First-principles data

With HSE06 hybrid DFT, we obtain for IrRuGe4 (P4/mmm) an electronic DOS in a window of about ±0.2 eV centered on the Fermi energy of 0.502 states/eV per atom.